| compound | space group | system | functional | remark | Sc impurity formation energy, referenced to bulk Sc and bulk Ti [eV] |
|---|---|---|---|---|---|
| Ti2CN | I41/amd | Sc on Ti's site, an ordered alloy | RPBE on r2SCAN geometries | not checked against measurements | 0.32 |